According to CCSD(T)//ωB97X-D3(BJ), gaseous BMe2(OSiH3) (name: dimethyl(siloxy)borane) (remark: not checked against measurements) has a vertical ionization potential of 10.54 eV and an adiabatic ionization energy of 9.59 eV.
According to r2SCAN+rVV10, the reaction SiH3Cl(g) → SiH2Cl* + H* (dissociative adsorption; SiH2Cl goes to the Ge atom and H to the Si atom) at the two atoms of one dimer (bare Si and bare Ge) on bare silicon (001) wafer surface, 2×1 reconstructed (slab model with a 2.36 nm² lateral cell) has a d_Si-Ge (new bond, final state) of 2.37 Å and a d_H-Si (new bond, final state) of 1.49 Å.